According to PET-OMat-S+D3(BJ) (machine-learned potential), rutile SnO$_2$ (P4$_2$/mnm) (-1.2% [100] uniaxial strain) has an energy relative to the unstrained cell of 0.419 meV/atom and a uniaxial stress, positive in tension of -1.178 GPa.
At the HISS level, ordered ZnS$_{0.75}$Se$_{0.25}$ (Pmm2) shows a calculated band gap of 3.46 eV.
At the SOGGA level, 27R-SiC (R3m) (+1.5% [1-100] uniaxial strain) shows a calculated smallest direct gap of 2.934 eV. In experiments on unstrained SiC (cubic, F-43m), the smallest direct gap is 6.0 eV (300 K).
According to EAM (force field), Zr$_4$Ta$_4$AgAu$_3$ intermetallic (I4mm) (remark: doubtful: it relaxed to a cell whose proportions differ from the given one's by over 8%) has a volume of 19.8 Å³ per atom.
According to DFT (r2SCAN), CoCuAl intermetallic (P4/nmm) (remark: without LO-TO splitting) has a top optical phonon of 302 cm⁻¹.
At the PET-MAD-S 1.6+D3(BJ) (machine-learned potential) level, t-HfO$_2$ (biaxially strained by +1.2% in the (100) plane) shows an energy relative to the unstrained cell of 3.222 meV/atom and a mean in-plane stress, positive in tension of 3.699 GPa.
According to DFT (r2SCAN), Y$_3$AlIn$_2$O$_9$ (yttrium aluminum indium oxide) (Cc) has a static permittivity of 12.3.
At the DFT (r2SCAN) level, Y6NbS12 (R-3) shows a lowest optical phonon at the zone centre (negative if imaginary) of 30.23 cm⁻¹.
At the DFT (r2SCAN) level, Zr$_2$PtAl$_3$ intermetallic (Cmmm) shows a volume of 17.6 Å³ per atom.
At the DFT (PBEsol) level, ordered Ta$_{1.5}$Nb$_{0.5}$VC$_3$ (P4mm) (remark: without LO-TO splitting) shows a top optical phonon of 737 cm⁻¹.
According to DFT (r2SCAN), GeTiN2O (I4mm) has a volume of 13.7 Å³ per atom.
At the SevenNet-0 (machine-learned potential) level, ordered Cd$_{0.25}$Hg$_{0.75}$Se (Pm-3m) shows a volume of 24.6 Å³ per atom.